Computed values

band alignment in G0W0 (on r2SCAN's bands) gives BrI4Pb2Rb(001) (I4/mcm) (against: water) (remark: about 0.5 eV less on a face of like energy; the crystal distorts in a learned potential) a limiting driving force for water splitting at pH 7 on the most stable surface (G0W0) of 1.04 eV.